Computed values

amorphous In-Ga-Zn oxide (In:Ga:Zn = 2:1:1), O atom (neighbours Ga at 1.94 Å (which has 5 O), Zn at 2.04 Å (4 O), Zn at 2.13 Å (4 O), In at 2.16 Å (4 O); 2.65 Å from the defect) at an O vacancy (charge 0; the missing O was bonded to 3 In and 1 Zn; nearest metals In at 1.8 Å, In at 2.0 Å, Zn at 2.1 Å, In at 2.6 Å and Ga at 3.3 Å), 1 eV broadening, energy scale calibrated to ZnO's measured peak by LAK with a full core hole on r2SCAN geometries (remark: such values missed their lab check; a learned potential made the glass) -> onset of the O K-edge absorption (where the cross-section reaches 0.25 Mb) 531.45 eV, centroid of the O K-edge absorption (over 528 to 548 eV) 538.64 eV, peak energy of the O K-edge absorption (1st of 4 peaks) 534.2 eV, peak energy of the O K-edge absorption (2nd of 4 peaks) 537.3 eV, peak energy of the O K-edge absorption (3rd of 4 peaks) 541.9 eV, peak energy of the O K-edge absorption (4th of 4 peaks) 544.7 eV
amorphous In-Ga-Zn oxide (In:Ga:Zn = 2:1:3), O atom (bonded to 2 In and 2 Zn; 3.21 Å from the defect) at an O vacancy holding one H (charge -1; as H on metal; the missing O was bonded to 1 In and 3 Zn; nearest metals Zn at 2.0 Å, Zn at 2.2 Å, In at 2.2 Å, Zn at 2.4 Å and Zn at 3.2 Å) by DFT-r2SCAN (remark: such values missed their lab check; a learned potential made the glass; it may ionize in a larger cell; metals trap two of the electrons, and in HSE06 such forms are almost never as stable as charge +1) -> quadrupole coupling C_Q of ¹⁷O 4.03 MHz, field-gradient asymmetry η 0.60
a 2-atom Zn cluster on bare tetragonal W2N(001), of the β-Mo2N type, lowest flat-lying form by DFT-PBEsol (remark: the surface is metastable, as it has a lower form) -> shortest Zn-Zn distance within the cluster 2.77 Å, shortest distance to a surface N atom 2.11 Å, net Bader charge on the cluster -0.05 e, net Hirshfeld spin moment on the cluster 0.0 μB, adhesion energy against the free cluster frozen in this shape (positive if bound) 3.32 eV
wurtzite ZnO alloyed with Be at 8.33% of the cation sites, (0001) film, ε_xx = ε_yy = -2%, single SQS cell (Zn₄₄Be₄O₄₈), lowest unconstrained switching pathway found, 48 f.u. switched by r2SCAN+rVV10 (remark: not checked against measurements) -> switching barrier 71.1 meV per formula unit
reaction Hf(NH3)Cp2Cl* → Hf(HCl)(NH2)Cp2* on Hf/N-terminated HfN(100) by harmonic transition-state theory on optB88-vdW//rev-vdW-DF2 (remark: the same calculation in rev-vdW-DF2 missed its lab check on barriers; only an estimate, as no saddle converged; a reactant or product has no intact minimum) -> log10 of the forward rate constant in s⁻¹ (200 °C) -8.1, log10 of the forward rate constant in s⁻¹ (300 °C) -4.2, log10 of the forward rate constant in s⁻¹ (400 °C) -1.5
tetragonal rutile SnO₂, C incorporated on the O sublattice, μ_tot(q = +6) = 0 μB, μ_tot(q = +5) = 1 μB by DFT-HSE06 (remark: it has rearranged away from the named sites; the same atoms are lower as another defect; one charge is never the lowest (negative U); an unsure charge correction; from an extrapolated curve; such barriers missed their lab check, and real ones can be far lower) -> Marcus capture barrier (electron capture at charge +6) 0.20 eV, Marcus capture barrier (hole capture at charge +5) 0.13 eV
reaction CuCl* + H* → Cu* + HCl* on Al-terminated θ-CuAl2(001) precovered with 19.2 H per nm², 1.46 nm² of surface per periodic cell by harmonic transition-state theory on optB88-vdW//rev-vdW-DF2 (remark: the same calculation in rev-vdW-DF2 missed its lab check on clean surfaces' barriers; the surface itself rearranges; the layer rearranges into a higher form than its reference, and a lower one may exist) -> log10 of the forward rate constant in s⁻¹ (200 °C, per site at unit coverages) -11.7, log10 of the forward rate constant in s⁻¹ (300 °C, per site at unit coverages) -7.3, log10 of the forward rate constant in s⁻¹ (400 °C, per site at unit coverages) -4.2, log10 of the backward rate constant in s⁻¹ (300 °C, per site at unit coverages) 4.2
chlorinated rutile TiO2(110), with 2.6 terminal Cl and 2.6 bridging Cl per nm², surface Ti atom (bonded to 5 O, and to O of the adsorbate; 2.5 Å below the adsorbate-free surface's top heavy atom) beside intact adsorbed HCOOH, coverage 0.87 × 10¹⁴ cm⁻² by HSE06 ΔSCF on r2SCAN+rVV10 geometries (remark: its lab check passed, but had no case like this; its calibration, in a metal, may not carry over; less sure, as electrons probably drifted into a level that the hole pulls down; less sure for a transition metal in a compound) -> core-level Ti 2p3/2 binding energy (from the vacuum level of the adsorbate-free surface, calibrated to one measured line) 464.91 eV
4H-SiC in #186, Ti–F defect pair (Ti_Si–Fᵢ), 4H, k site of the Si sublattice, charge state 0 with S = 1/2, near-Cs symmetry by r2SCAN on HSE06 geometries (remark: this charge is never the stable one) -> net spin on all the C atoms 0.19 electrons, net spin on all the F atoms 0.01 electrons, net spin on all the Si atoms 0.21 electrons, net spin on all the Ti atoms 0.58 electrons
GaSb in F-43m, Be on Ga's site at the Ga core of the 30° Shockley partial, Burgers vector 1/6⟨112⟩, line along ⟨110⟩, glide plane (111), core structure: glide set, with its core atoms paired along the line, one defect per 17.3 Å of line by dielectric-dependent r2SCAN hybrid on r2SCAN geometries (remark: the same calculation in r2SCAN missed its lab check in Si; only the best place tried, as it's hardly bound or is repelled; includes the potential of a charged line, which depends on the cell; an electronic state is unsure) -> binding energy to the dislocation (positive if they attract, charge -1) -0.08 eV
clean a-HfO₂ slab, surface O atom (bonded to H and 2 Hf; 0.5 Å below the adsorbate-free surface's top heavy atom) beside reacted EtSH (split into C2H5S (on Hf) and H (on O)), coverage 0.84 × 10¹⁴ cm⁻² by r2SCAN+rVV10 (remark: one small patch, and a learned potential made the glass; other products may be lower) -> bond length O-H 0.97 Å, shortest bond length O-Hf 2.16 Å, longest bond length O-Hf 2.18 Å
SiO2 on Si0.75Ge0.25(001) strained to Si, Si atom (bonded to 3 Si at 2.35 to 2.55 Å and 1 Ge at 2.47 Å; 2.1 Å from the defect's centre; 7.8 Å into the Si0.75Ge0.25 from the interface) at a Si vacancy (charge -2; 8.9 Å into the Si0.75Ge0.25 from the interface) in a stack by PBEsol ΔSCF on HSE06 geometries (remark: atoms' shifts narrowly missed their lab check; one small model of the interface; the alloy is an ordered stand-in; the frozen core made Si's shifts 12% too large in test molecules) -> core-level Si 2p binding-energy shift (relative to the same atom without the defect) -0.73 eV, initial-state part of the Si 2p shift (relative to the same atom without the defect) -0.58 eV, final-state (screening) part of the Si 2p shift (relative to the same atom without the defect) -0.15 eV
clean (2×2)-reconstructed InN(000-1) with indium adatoms, reaction GaCl3(g) → GaCl2* + Cl* (dissociative adsorption; GaCl2 goes to the In adatom and Cl to the N rest atom) at an adatom and the nearest rest atom (bare In and bare N), cell cross-section 1.30 nm² parallel to the surface by r2SCAN+rVV10 -> Bader charge of the reacting N atom at the transition state -1.10 e, Bader charge of the reacting In atom at the transition state 1.07 e, Bader charge of the reacting Ga atom at the transition state 1.16 e, Bader charge of the reacting Cl atom at the transition state -0.38 e
gas-phase electron-impact dissociative ionization FeBr₂(CO)₂ + e⁻ → Br⁺ + FeBr(CO)₂ + 2e⁻ by CCSD(T)//ωB97X-D3(BJ) (remark: not checked against measurements; a ground state's spin is unsure) -> thermochemical threshold energy at 0 K 14.55 eV
one Se atom on a suspended h-BN monolayer with an SW defect, relaxed defect has inequivalent sides, one taken as the top by rev-vdW-DF2 on r2SCAN+rVV10 geometries (remark: r2SCAN+rVV10 missed the one such barrier measured; bonds of the sheet break open; new bonds form within the sheet; the atom heals the defect; partly strain, at r2SCAN+rVV10's lattice constant) -> energy relative to the free atom (at the transition state for passing through) 0.77 eV, energy relative to an adatom on the pristine sheet (at the transition state for passing through) 1.44 eV
WOF₄(ads) → WOF₃(ads) + F(ads) on tetragonal WSi₂(112) (Si termination, Si precoverage 14.5 nm⁻²), 1.24 nm² of surface per periodic cell by harmonic transition-state theory on r2SCAN+rVV10//rev-vdW-DF2 (remark: the same calculation in rev-vdW-DF2 missed its lab check on clean surfaces' barriers; an adsorbed state may be short-lived; the search may have missed a lower arrangement of the layer; may be too fast, as any rise to the separated fragments isn't counted) -> log10 of the forward rate constant in s⁻¹ (200 °C) 8.9, log10 of the forward rate constant in s⁻¹ (300 °C) 9.5, log10 of the forward rate constant in s⁻¹ (400 °C) 10.0
Mg-doped rock-salt SrO (4 Mg replacing Sr in 16 formula units), single quasirandom configuration, fully relaxed at zero pressure by r2SCAN+rVV10 (remark: not checked against measurements) -> energy relative to 0.75 rock-salt SrO + 0.25 rock-salt MgO 319.5 meV per formula unit
one N2 molecule on free-standing graphene with a divacancy whose 4 rim atoms are replaced by N by r2SCAN+rVV10 (remark: the gas bonds to the opening on its way, and may stay there; the molecule splits and forms again on the way) -> zero-point correction to the energy relative to the free gas (at the transition state for passing through) 0.052 eV
gallium arsenide (GaAs), Be–Li defect pair (Be_Ga–Liᵢ), charge 0, atom: Li with 1 Be at 2.41 Å, 3 Ga at 2.60 Å and 6 As at 2.68 to 2.89 Å, part of the defect by HSE06 ΔSCF on r2SCAN geometries (remark: such values missed their lab check, which had only other elements; one k-point can split like atoms by about 0.3 eV) -> core-level Li 1s binding-energy shift (relative to Li on Ga's site at charge -2) 3.07 eV
OH⁻ attack on the Si-C bond of SiH-CH₂ at one corner of cage Si₄(CH₂)₆, the remaining corners capped with H, in water (cluster model of SiC), 1 M etchant, +3 explicit H2O, direct reaction, no adduct formed by B3LYP-D4/C-PCM (remark: this method missed its lab check) -> Gibbs energy rise at 25 °C (between the two points that set ωB97M-V's barrier) 159.0 kJ/mol
CH₃CCHC(CH₂)O* → CH₂CCHC(CH₂)O* + H* on the Ni/Si-terminated NiSi(010) surface (lattice parameters b < a < c) by RPBE//rev-vdW-DF2 (remark: not checked against measurements) -> reaction energy (each species adsorbed separately) 0.27 eV
Ga vacancy near the SiO₂/GaN(1-100) interface, 4.3 Å into the GaN from interface 2, at a site bonded to 4 N, Fermi level at the VBM of GaN, against α-Ga by HISS (remark: one site in one model; the defect moves or rebonds away from this site; a hybrid's energy for a metal is a doubtful reference; not checked against measurements) -> formation energy (charge +1) 7.31 eV
bixbyite In2O3 in Ia-3, Mo on In's site next to N on O's site, charge +2, C1 symmetry, local vibrational mode: the 2nd highest of 4 found about its light atoms, mostly of atoms other than the defect's N by DFT-r2SCAN (remark: its lab check passed, but had no case like this) -> harmonic wavenumber 669 cm-1, harmonic wavenumber (¹⁸O in place of ¹⁶O at an O 2.64 Å from the defect's N) 657 cm-1
polar orthorhombic (Pca21) Hf0.5Zr0.5O2 with uncompensated vacancies on 1.56% of the O sites, (111) film at +2% biaxial strain, one quasi-random Hf16Zr16O63 cell, uniform polarization reversal through the tetragonal structure by HSE06 on r2SCAN+rVV10 geometries (remark: not checked against measurements) -> switching barrier 44.7 meV per formula unit
Ge, S on a lattice site, +2 charge state, 1 × 10²⁰ defects per cm³, at 300 K within the relaxation time approximation, excluding scattering by free carriers by PBEsol (partly with r2SCAN force constants) + T-matrix and Boltzmann transport (remark: the same calculation in r2SCAN missed its lab check on dopants that give free carriers; from a small supercell, whose images affect the defect strongly; the host's gap nearly or wholly closes in this functional; the force constants are rough; sensitive to a small gap between the defect's levels) -> phonon frequency (below which 50% of the heat is carried) 1.1 THz, phonon mean free path (below which 50% of the heat is carried) 640 nm
an extra Bi atom in amorphous Ni55W45, relaxed from the largest voids, mean over sites by DFT-r2SCAN (remark: not checked against measurements; a learned potential made the glass) -> solution energy (against bulk Bi) 2.26 eV
a shorted capacitor of wurtzite AlN (0001) between Pt(111) electrodes, 8 cation planes thick, fcc Pt strained to fit the film, abrupt single-domain model, with 1/3 H added for each outermost cation at its top interface, at the top electrode by RPBE on r2SCAN+rVV10 geometries (remark: the same calculation in r2SCAN+rVV10 missed its lab check; an electrode reconstructed; includes any change in the interface's bonding) -> change in the electron barrier on polarization switching (pointing away from the electrode minus toward it) -0.01 eV
uncovered (110) face of molybdenum, C atom (bonded to 3 H and N) of intact adsorbed HNEtMe, coverage 0.89 × 10¹⁴ cm⁻² by PBEsol ΔSCF on r2SCAN+rVV10 geometries (remark: its lab check passed, but had no case like this) -> core-level C 1s binding energy (from the Fermi level, calibrated to one measured line) 285.73 eV
added Ga atom in a-Cu₅₀Zr₅₀, optimized from starting points in the largest free-volume pockets, avg. over sites by RPBE on r2SCAN geometries (remark: not checked against measurements; a learned potential made the glass; other atoms move most in some hops) -> solution energy at the easiest hop's saddle (against bulk Ga) 0.24 eV
CF adsorbed on α-cristobalite SiO2(101) with 2.4 OSiMe3 and 2.4 OH per nm², coverage 0.61 per nm², intact by r2SCAN+rVV10 (remark: not checked against measurements; distant slab atoms move, so it may depend on the cell's size; one of several forms of this termination; at best metastable, as a reacted form is lower in r2SCAN+rVV10) -> adsorption energy (negative if bound) -0.39 eV
clean Al(111) single-crystal surface, ordered monolayer of the carboxylic acid C19H38O2 (R-COOH → RCOO* + ½ H2, R = octadecyl), 4.84 molecules per square nanometre, with 1 in the computational cell by rev-vdW-DF2 (remark: this kind of calculation missed its lab check; such changes were mostly too negative; a thicker slab binds a little more weakly) -> change in work function on coating -1.90 eV
Sc,H-codoped polar orthorhombic HfO₂ (Pca2₁) with Sc on 6.25% of cation sites and H on 3.12% of anion sites, stress-free, single Hf₃₀Sc₂O₆₂H₂ special quasirandom structure, lowest-barrier path found without constraints for polarization reversal in 32 formula units by DFT (LDA) (remark: not checked against measurements) -> switching barrier 48.4 meV per formula unit